| Crystal | System | Functional | Remark | Result |
|---|---|---|---|---|
| amorphous form of Ga<sub>2</sub>O<sub>3</sub> | O atom (bonded to 4 Ga; 3.41 Å from the defect) at interstitial H (charge -1; as a hydroxyl; nearest metals Ga at 2.4 Å, Ga at 2.6 Å, Ga at 2.8 Å, Ga at 2.8 Å and Ga at 2.9 Å) | r²SCAN | such values missed their lab check; a learned potential made the glass; metals trap two of the electrons | C_Q(¹⁷O) 2.24 MHz; quadrupolar asymmetry parameter η<sub>Q</sub> 0.35 |
| Ga-Zn-O in the amorphous phase (Ga:Zn at. ratio 1:5) | O atom (bonded to 1 Ga and 3 Zn; 3.31 Å from the defect) at an O vacancy (charge +2; the missing O was bonded to 4 Zn; nearest metals Zn at 2.1 Å, Zn at 2.4 Å, Zn at 2.5 Å, Zn at 2.5 Å and Zn at 3.0 Å) | r²SCAN | such values missed their lab check; a learned potential made the glass; the sign means little, as η is near 1 | C_Q(¹⁷O) 2.36 MHz; quadrupolar asymmetry parameter η<sub>Q</sub> 0.92 |
| In-Ga-O in the amorphous phase (In:Ga at. ratio 2:1) | O atom (bonded to 1 In and 2 Ga; 3.21 Å from the defect) at interstitial H (charge -1; as a hydroxyl; nearest metals In at 2.6 Å, In at 2.6 Å, In at 2.8 Å, In at 2.9 Å and In at 3.3 Å) | HSE06 on r2SCAN geometries | such values missed their lab check; a learned potential made the glass; metals trap two of the electrons, and in HSE06 such forms are almost never as stable as charge +1 | C_Q(¹⁷O) 5.08 MHz |
| amorphous In-Ga oxide (In:Ga = 1:2) | O atom (bonded to 2 In and 2 Ga at 1.96 to 2.26 Å), defect-free, quenched sample 3 | r2SCAN with semicore states | such values missed their lab check; a learned potential made the glass | C_Q(¹⁷O) 3.97 MHz |